Computed values

Ti2AgNiAl2 in P-6m2 by SevenNet-l3i5 (machine-learned potential) → lowest optical phonon at the zone centre (negative if imaginary) 79.63 cm⁻¹
Al1 Nb1 in Fd$\bar{3}$m, with the lattice vectors of WAl by r²SCAN → lowest optical phonon at the zone centre (negative if imaginary) 233.9 cm⁻¹
P4 Pb3 in P$\bar{4}$3m by PET-OMAD-S (machine-learned potential) → lowest optical phonon at the zone centre (negative if imaginary) 45.86 cm⁻¹
C1 Mo1 in Cmcm, at a pressure of 12 GPa by HSE12 → lowest optical phonon at the zone centre (negative if imaginary) 142.0 cm⁻¹
Cu1 Pd1 Sn2 in Fm$\bar{3}$m by GGA-PBEsol → lowest optical phonon at the zone centre (negative if imaginary) 47.31 cm⁻¹
C1 Ca1 In1 Sr2 in P4/mmm by HSE12s → lowest optical phonon at the zone centre (negative if imaginary) 51.98 cm⁻¹
ScPtF6 in P-1 by HSE → lowest optical phonon at the zone centre (negative if imaginary) 75.63 cm⁻¹
Ir1 P1 S1 in P2$_1$3, ε_[001] = +3.6%, uniaxial by SevenNet-0 (machine-learned potential) → lowest optical phonon at the zone centre (negative if imaginary) 72.84 cm⁻¹
CuC$_4$N$_2$H$_4$Cl$_2$ in C2/m by vdW-DF2 → lowest optical phonon at the zone centre (negative if imaginary) 90.34 cm⁻¹
Nb3 Ta2 W1 in R$\bar{3}$m by PET-OMat-S (machine-learned potential) → lowest optical phonon at the zone centre (negative if imaginary) 93.91 cm⁻¹
Au1 Cu1 Rb2 Se2 in C2/m, with the lattice vectors of Rb$_2$AuCuTe$_2$ by r²SCAN → lowest optical phonon at the zone centre (negative if imaginary) 26.06 cm⁻¹
Cu1 In2 in I4/mcm, with the lattice vectors of AuIn$_2$ by PET-OMat-S (machine-learned potential) (remark: doubtful: it relaxed to a cell whose proportions differ from the given one's by over 8%) → lowest optical phonon at the zone centre (negative if imaginary) -40.27 cm⁻¹
Ba1 O1 in P4$_2$/mnm by WC → lowest optical phonon at the zone centre (negative if imaginary) 38.74 cm⁻¹
Cs1 Li2 P1 in R$\bar{3}$m by PET-MAD-S 1.6 (machine-learned potential) → lowest optical phonon at the zone centre (negative if imaginary) 47.86 cm⁻¹, mean lattice thermal conductivity at 300 K 2.750 W/(m K), lattice thermal conductivity across the c axis at 300 K 3.652 W/(m K), lattice thermal conductivity along the c axis at 300 K 0.947 W/(m K), mean lattice thermal conductivity at 300 K with a single isotope of each element 2.853 W/(m K)
NaSrAs in F-43m by PET-OMAD-S (machine-learned potential) → lowest optical phonon at the zone centre (negative if imaginary) 146.9 cm⁻¹
Bi1 K2 Na1 in F$\bar{4}$3m by MACE-MPA-0 (machine-learned potential) → lowest optical phonon at the zone centre (negative if imaginary) 64.35 cm⁻¹
Cu1 Hf1 Ni1 in I4mm by GGA-PBEsol → lowest optical phonon at the zone centre (negative if imaginary) 169.2 cm⁻¹, resistivity from phonons at 300 K (in the basal plane) 15.54 μΩ cm, resistivity from phonons at 300 K (along c) 17.88 μΩ cm, electron-phonon coupling constant λ 0.272, electrons' mean free path at 300 K 9.911 nm
As1 La1 Pt1 in I4$_1$md, biaxially strained by -1.5% in the (110) plane by SevenNet-0 (machine-learned potential) → lowest optical phonon at the zone centre (negative if imaginary) 42.89 cm⁻¹
Bi1 Mg1 Rb1 in P4/nmm, biaxially strained by -2.25% in the (110) plane by r²SCAN → lowest optical phonon at the zone centre (negative if imaginary) 53.91 cm⁻¹
Al1 Cu1 Se4 Sn1 in I$\bar{4}$, biaxially strained by -2% in the (001) plane by r²SCAN → lowest optical phonon at the zone centre (negative if imaginary) 67.34 cm⁻¹
PtAg3 in Pm-3m by MACE-MPA-0 (machine-learned potential) → lowest optical phonon at the zone centre (negative if imaginary) 98.49 cm⁻¹
Li3SbSe2Te2 in Cmm2 by GGA-PBEsol → lowest optical phonon at the zone centre (negative if imaginary) 37.55 cm⁻¹
Ca1 In2 O4 in Fd$\bar{3}$m by r²SCAN → lowest optical phonon at the zone centre (negative if imaginary) 94.35 cm⁻¹, mean lattice thermal conductivity at 300 K 14.68 W/(m K), mean lattice thermal conductivity at 300 K with a single isotope of each element 14.72 W/(m K)
ordered HfZn$_{0.5}$Cd$_{0.5}$ in P4/mmm by GGA-PBEsol → lowest optical phonon at the zone centre (negative if imaginary) 82.60 cm⁻¹, resistivity from phonons at 300 K (in the basal plane) 20.77 μΩ cm, resistivity from phonons at 300 K (along c) 36.08 μΩ cm, electron-phonon coupling constant λ 0.442, electrons' mean free path at 300 K 5.500 nm